## an isolated pair of neutral Zn and Sr atoms, lowest electronic state found, relative to the separate atoms
scalar-relativistic PBE0 results
remark: not checked against measurements
interaction energy (2 Å apart): 4.746 eV
interaction energy (2.2 Å apart): 2.869 eV
interaction energy (2.4 Å apart): 1.804 eV
interaction energy (2.6 Å apart): 1.096 eV
interaction energy (2.8 Å apart): 0.561 eV
interaction energy (3 Å apart): 0.245 eV

## 5-layer stack of BN in Ab Ca Ab Ca Ab stacking, sites labeled bottom to top, uppercase for anions and lowercase for cations
LDA results
remark: not checked against measurements
valence band maximum relative to the vacuum above: -6.026 eV
conduction band minimum relative to the vacuum above: -1.799 eV

## hexagonal GeO2, hydrogen in an interstitial position, charge 0, spin 1/2, about C1 symmetry, nucleus: O with 2 Ge at 1.74 to 1.82 Å, 1.82 Å from the atom with the most spin
DD-PBE0 on HSE06 geometries results
remark: this charge is never the stable one; the sign means little, as η is near 1
quadrupole coupling eQVzz/h of ¹⁷O: 6.21 MHz

## gaseous InCl2Br
PBE0-D3(BJ) results
In-Cl distance (centre to ligand): 2.298 Å
In-Br distance (centre to ligand): 2.428 Å
intrinsic atomic orbital charge on the central In: 0.96 e
Bader charge on the central In: 1.56 e

## bare (0001) face of ruthenium, reaction HfCp2Cl2 → C10H9Cl2Hf* + H* (by C-H scission; HfCp2Cl2 = dichlorobis(cyclopentadienyl)hafnium), 1.01 nm² surface unit cell
RPBE//r²SCAN+rVV10 results
remark: r2SCAN+rVV10 missed its lab check on barriers; a higher saddle may lie on the way; a lower path may exist; other bonds change too
activation barrier (from the adsorbed state): 0.32 eV
transition-state energy (relative to the separated reactants): 1.22 eV
largest barrier from a minimum on the path itself: 0.14 eV

## amorphous SiO2 after drying, with exposed, strained Si and a free OH coverage of 1.4 per nm², MoO2Cl2 adsorbed on a full inhibitor layer of butanethiol (bound by BuSH → C4H9S* + H*; 0.7 per nm²), 1.45 nm² surface unit cell
transition-state theory on optB88-vdW//r²SCAN+rVV10 results
remark: not checked against measurements; one patch of a glass that a learned potential made; the slab has a lower form; with estimated vibrations
Arrhenius activation energy of molecular desorption (400 °C): 0.60 eV
log10 of the rate constant of molecular desorption in s⁻¹ (250 °C): 10.6
log10 of the rate constant of molecular desorption in s⁻¹ (400 °C): 12.0
log10 of the rate constant of molecular desorption in s⁻¹ (550 °C): 12.8

## perovskite SrHfO3:Ga,Ta (1 Ga_Hf + 1 Ta_Hf per 8 f.u.), most stable configuration found, fully relaxed, P-1 symmetry, pseudocubic a ≤ b ≤ c
PBEsol on r²SCAN+rVV10 geometries results
remark: not checked against measurements
mean Born effective charge of Ta along a: 6.96 e
mean Born effective charge of Ta along b: 7.04 e
mean Born effective charge of Ta along c: 6.46 e
mean Born effective charge of Ga along a: 3.77 e
mean Born effective charge of Ga along b: 3.79 e
mean Born effective charge of Ga along c: 4.14 e

## the intermediate in the aqueous cleavage of the Si-O bond of Si(OH)2F-OSiH3 (a cluster model of SiO2) by NH2O⁻, 3 further explicit waters, etchant at 1 mol/L, associative path; at this point: adduct
B3LYP-D4/C-PCM results
Si-O distance (bond to the leaving group): 1.668 Å

## AlMe2Cl adsorbed on Si0.5Ge0.5(100)-(2×1), with one Cl on each dimer atom, coverage 0.82 per nm², reacted: split into AlCH3Cl2 (with Cl from the surface, on Cl) and CH3 (on Si), 1 Al-C bond opened
r²SCAN+rVV10 results
remark: not checked against measurements; one random arrangement of the alloy; counts from the monomer, though the vapour can be largely dimers; other products may be lower
reactive adsorption energy from the gas (negative if exothermic): -1.50 eV

## α-Al2O3, aluminum-site phosphorus, charge state +2, free-carrier scattering neglected, defect concentration 1 × 10²⁰ cm⁻³, directionally averaged
r²SCAN + T-matrix and Boltzmann transport results
remark: this method missed its lab check on dopants that give free carriers; the defect's scattering is probably a little low
lattice thermal conductivity at 300 K (free paths limited by boundaries to 20 nm): 11.7 W/(m K)
lattice thermal conductivity at 300 K (free paths limited by boundaries to 100 nm): 19.6 W/(m K)
lattice thermal conductivity at 300 K (free paths limited by boundaries to 1000 nm): 29.4 W/(m K)

## AlN (P6_3mc), N recoil, one trajectory in a 192-atom wurtzite supercell at 0 K, primary knock-on atom bound to 4 Al and given 20.6 eV of kinetic energy, impulse approx. 3° from [11-20] and 38° from aiming at a bonded neighbour, launch line offset 0.2 Å from the N atom 3.1 Å ahead
r²SCAN molecular dynamics results
kinetic energy of the struck atom (at 292.53 fs): 0.05 eV

## normal In-O bond near the interface of a-Al2O3 on a-InGaZnO4, 3.3 Å into the amorphous InGaZnO4 from interface 2, total charge 0, reaction: In-O + H2O → In-OH + H-O
HSE06 results
remark: one path at one site in one model; may include a change elsewhere in the stack; not checked against measurements
forward barrier: 0.51 eV

## zinc-blende GaAs (F-43m), C on As's site, charge -1, no free-carrier scattering, 1e20 defects/cm³
r²SCAN + T-matrix and Boltzmann transport results
remark: this method missed its lab check on dopants that give free carriers; the defect's scattering is probably a little low
mean phonon-defect scattering rate from the force-constant change alone (0.5 THz): 0.0037 ns⁻¹
mean phonon-defect scattering rate from the force-constant change alone (1 THz): 0.11 ns⁻¹
mean phonon-defect scattering rate from the force-constant change alone (1.5 THz): 1.2 ns⁻¹
mean phonon-defect scattering rate from the force-constant change alone (2 THz): 11 ns⁻¹
mean phonon-defect scattering rate from the force-constant change alone (3 THz): 68 ns⁻¹
mean phonon-defect scattering rate from the force-constant change alone (4 THz): 13 ns⁻¹

## amorphous HfO2 with 6.7 OH per nm², reaction O-H* + HfCpCl3 → O-HfCl3* + CpH (HfCpCl3 = trichloro(cyclopentadienyl)hafnium), 1.19 nm² cell
rev-vdW-DF2//r²SCAN+rVV10 results
remark: not checked against measurements; one patch of a glass that a learned potential made
reaction energy (from the separated reactants to the adsorbed products): -1.39 eV
reaction energy (from the separated reactants to the separated products): -1.22 eV
desorption energy of the gaseous product: 0.17 eV

## gaseous HfF4(NMe3), name: tetrafluoro(trimethylamine)hafnium
ωB97X-D3(BJ) results
Hf-F distance (center to ligand): 1.930 Å
Hf-N distance: 2.407 Å
smallest F-Hf-F angle: 99 degrees
largest F-Hf-F angle: 118 degrees
smallest F-Hf-N angle: 81 degrees
largest F-Hf-N angle: 180 degrees

## H-passivated Si(001)-(2×1) with nonrebonded SB step edges, reaction BCl3(g) + H* → BCl2* + HCl(g) (exchange with a surface group; the two bonds swap partners) at a surface Si atom at a step's edge, surface cell area 4.73 nm²
transition-state theory on r²SCAN+rVV10 results
remark: not checked against measurements
log10 of the rate of crossing the barrier in s⁻¹ (from the gas at 1 Torr, per free site, 400 °C): -10.8
log10 of the rate of crossing the barrier in s⁻¹ (from the gas at 1 Torr, per free site, 600 °C): -7.8
log10 of the rate of crossing the barrier in s⁻¹ (from the gas at 1 Torr, per free site, 800 °C): -5.9
log10 of the rate of crossing the barrier in s⁻¹ (from the gas at 1 Torr, per free site, 1000 °C): -4.5
log10 of the rate constant of crossing the barrier in s⁻¹ (from the adsorbed state, 400 °C): -2.2
log10 of the rate constant of crossing the barrier in s⁻¹ (from the adsorbed state, 600 °C): 1.0

## zircon-type ZrSiO4, oxygen vacancy, charge -1, spin 1/2, about Cs symmetry, nucleus: Zr with 7 O at 2.21 to 2.37 Å, with the most spin
DD-PBE0 on HSE06 geometries results
remark: not checked against measurements
quadrupole coupling eQVzz/h of ⁹¹Zr: 42.0 MHz

## In-Ga-Zn oxide (amorphous, 5:1:3 metal atomic ratio), In atom (bonded to 5 O; 3.58 Å from the defect) at an O vacancy holding two H (charge 0; as two H on metals; the missing O was bonded to 3 In and 1 Zn; nearest metals In at 1.9 Å, In at 2.5 Å, In at 2.5 Å, Zn at 2.6 Å and In at 3.6 Å)
HSE06 on r²SCAN geometries results
remark: such values missed their lab check, which had only other elements; a learned potential made the glass
quadrupole coupling C_Q of ¹¹⁵In: -196 MHz

## a-Si3N4 slab terminated by NH2 (4.3 nm⁻²) and NH (4.3 nm⁻²), reaction Ru(dmbd)(CO)3 → Ru(dmbd)(CO)2* + CO (Ru(dmbd)(CO)3 = tricarbonyl(2,3-dimethylbutadiene)ruthenium), 1.16 nm² surface unit cell
ωB97M-V//r²SCAN+rVV10 results
remark: r2SCAN+rVV10 missed its lab check on barriers; its edge-sharing tetrahedra may be unusually reactive; one patch of a glass that a learned potential made; the slab has a lower form
activation barrier (from the adsorbed state): 2.08 eV
transition-state energy (relative to the separated reactants): 1.24 eV

## gas-phase reaction NbF4(OEt) → NbF4 + OEt
a collision-limit estimate on r²SCAN-D4//PBE0-D3(BJ) results
remark: not checked against measurements
log10 of an upper bound on the high-pressure rate constant in s⁻¹ (200 °C): -22.8
log10 of an upper bound on the high-pressure rate constant in s⁻¹ (300 °C): -15.4
log10 of an upper bound on the high-pressure rate constant in s⁻¹ (400 °C): -10.2

## O vacancy in the vicinity of the a-InGaZnO4/a-SiO2 interface (model no. 2), z = 1.3 Å into amorphous InGaZnO4, with z = 0 at interface 2
r2SCAN results
remark: one site in one model; shallow levels aren't counted; a lower structure may be missing
stable charge across the gap of amorphous InGaZnO4: 2 e

## CCC(a) → C2(a) + C(a), RhAl(110), Al/Rh termination
optB88-vdW//rev-vdW-DF2 results
remark: the same calculation in rev-vdW-DF2 missed its lab check
activation barrier from the adsorbed reactant: 1.53 eV

## SiH3F/C54-TiSi2(111) (Si-terminated)
detailed balance with unit sticking on rev-vdW-DF2 results
remark: this method missed its lab check on binding energies; some starts fell apart, so it may be short-lived
log10 of the desorption rate constant in s⁻¹ (200 °C): 11.2
log10 of the desorption rate constant in s⁻¹ (300 °C): 12.0
log10 of the desorption rate constant in s⁻¹ (400 °C): 12.4

## a free-standing (100) film of 4 cation layers cut from rock salt (Fm-3m) MgO, bare
r²SCAN+rVV10 results
remark: not checked against measurements
effective coordination number in cation layer 1 (counted from the surface, mean of both faces): 5.0
effective coordination number in cation layer 2 (counted from the surface, mean of both faces): 6.0

## loss of H2O from WCl5(OH2) to give WCl5 in the gas phase
ωB97M-V//ωB97X-D3(BJ) results
remark: not checked against measurements
bond dissociation energy at 0 K: 0.64 eV

## a-InGaZnO4 cooled at a rate of 270 × 10¹² K/s, O atom (bonded to 3 In at 2.11 to 2.15 Å), quenched structure 1, no defects
r²SCAN with semicore states results
remark: such values missed their lab check; a learned potential made the glass; the sign means little, as η is near 1
quadrupole coupling C_Q of ¹⁷O: 4.60 MHz

## unsaturated bond on a Si atom bonded to three O atoms, close to the interface of SiO2 on Si0.75Ge0.25(110) strained to match Si, z = 4.3 Å into amorphous SiO2, with z = 0 at interface 2
HSE06 results
remark: one site in one model; this method missed its lab check
isotropic Si-29 hyperfine coupling of the atom with the most spin (charge state 0): -1178.8 MHz

## LuPdAl (P-62m), DFT-r2SCAN optimised crystal structure
PBEsol + Boltzmann transport with a constant mean free path results
remark: the same calculation in r2SCAN missed its lab check; so anisotropic that a polycrystal's value can lie far from the mean
apparent carrier density from the size of the mean Hall coefficient at 295 K: 6.70 ×10²² cm⁻³
Hall mobility at 295 K per nm of mean free path: 0.726 cm²/(V s)

## In(SH)⁺ formation via neutral loss of SH from In(SH)2⁺ in the gas phase
ωB97M-V//ωB97X-D3(BJ) results
remark: not checked against measurements
dissociation energy at 0 K: 2.79 eV

## an extra Al atom in hydrogenated amorphous silicon carbide (SiC:H) with 42% H, charge +1, mean over cells' lowest sites
r2SCAN results
remark: this method missed its lab check; the glass is a bond-switching model
distance from Al to its nearest atom: 1.60 Å

## S in place of one Si atom in the top plane of the Si-terminated IrSi(011) surface, axes b < a < c
r²SCAN+rVV10 on rescaled rev-vdW-DF2 geometries results
remark: the same calculation in rev-vdW-DF2 missed its lab check on pure metals
substitution energy (S taken from gaseous H2S minus H2, Si returned to solid Si): 0.10 eV

## gaseous InH2(OiPr)⁻, doublet, anion of: dihydrido(isopropoxo)indium
ωB97X-D3(BJ) results
zero-point energy: 2.925 eV